When Mg2BiI (space group P3m1) is calculated with r2SCAN+rVV10, the magnetization M is 0.0 Bohr magnetons per atom.
When B2Cd3O6 (space group P-1) is calculated with DFT-r2SCAN, the magnetization M is 0.0 Bohr magnetons per atom.
When TeZr (space group P-3m1) is calculated with DFT-r2SCAN, the magnetization M is 0.0 Bohr magnetons per atom.
When Cu2HfS4Zn (space group I-42m) is calculated with DFT-HSE06, the magnetization M is 0.0 Bohr magnetons per atom.
We ran r2SCAN+U+rVV10 on Ni4O11Re2 (space group P321) and found that its magnetization M is 0.0 Bohr magnetons per atom.
We ran vdW-DF-cx on Br6PaRb (space group R-3m) and found that its magnetization M is 0.0 Bohr magnetons per atom.
We ran r2SCAN+rVV10 on Li3GeTeSe2 (space group P21/c) and found that its magnetization M is 0.0 Bohr magnetons per atom.
When H5NNa2 (space group Cm) is calculated with r2SCAN+rVV10, the magnetization M is 0.0 Bohr magnetons per atom.
We ran r2SCAN+rVV10 on ordered Sr0.5Ca0.5O2 (space group I41/amd) and found that its magnetization M is 0.0 Bohr magnetons per atom.
When Ba2Nb7O8S2 (space group I4/mmm) is calculated with DFT-r2SCAN, the magnetization M is 0.0 Bohr magnetons per atom.
We ran r2SCAN+rVV10 on Ca2Mg7NiTe9 (space group R3m) and found that its magnetization M is 0.0 Bohr magnetons per atom.
We ran HSE06+D3 on Hg2SiS4 (space group I-42m) and found that its magnetization M is 0.0 Bohr magnetons per atom.
When Li7GaNb2O10 (space group P-1) is calculated with DFT-r2SCAN, the magnetization M is 0.0 Bohr magnetons per atom.
When Na3Al14Ge2 (space group I4/mmm) is calculated with r2SCAN+rVV10, the magnetization M is 0.0 Bohr magnetons per atom.
We ran DFT-r2SCAN on SiTe31Zn32 (space group P-4m2) (remark: the magnetic order is undecided) and found that its magnetization M is 0.0 Bohr magnetons per atom.
We ran r2SCAN+rVV10 on FInRa2Sb2 (space group P42/mcm) and found that its magnetization M is 0.0 Bohr magnetons per atom.